Simulation summary

| compound | symmetry | case | theory | remark | result |
|---|---|---|---|---|---|
| tetragonal SrIrCoSi2 | No. 119 | Mn_{Co} defect, 1 in 5 | DFT-PBEsol | - | DOS within ~0.4 eV of E_F 0.453 states/eV per atom; spin polarization around the Fermi energy -11.98 %; net spin magnetisation per cell 1.117 μB; maximum site-projected spin moment 1.619 μB |
| trigonal Hf3AlCN | No. 164 | neutral V_{Hf} defect (next to 6 N), 48-atom cell | DFT-HSE06 | - | DOS within ~0.4 eV of E_F 0.269 states/eV per atom |
| tetragonal Fe6Co3PtNi2 | No. 123 | Pd_{Ni} defect, 25% Pd | DFT (LDA) | - | DOS within ~0.4 eV of E_F 1.147 states/eV per atom; spin polarization around the Fermi energy -37.07 %; net spin magnetisation per cell 43.54 μB; maximum site-projected spin moment 2.626 μB |
| tetragonal HfFeGe | No. 129 | neutral Hf_{i} defect, 24-atom cell | optB88-vdW | doubtful: the average over energy may be far from the value at the Fermi level itself, and can even change the other way | DOS within ~0.4 eV of E_F 0.637 states/eV per atom |
| tetragonal Nb4N3 | - | Al_{Nb} defect (5-fold site), 1 in 20 | DFT-HSE06 | - | DOS within ~0.4 eV of E_F 0.301 states/eV per atom |
| cubic RhPdCuIn | No. 216 | neutral V_{Pd} defect, 32-atom cell | DFT (LDA) | - | DOS within ~0.4 eV of E_F 0.362 states/eV per atom |
| monoclinic FeIr6Ga5 | No. 12 | - | r²SCAN+rVV10 | - | DOS within ~0.4 eV of E_F 0.468 states/eV per atom; spin polarization around the Fermi energy -19.25 %; maximum site-projected spin moment 3.398 μB |
| tetragonal Pd2CuSn | No. 123 | - | SOGGA | - | DOS within ~0.4 eV of E_F 0.481 states/eV per atom |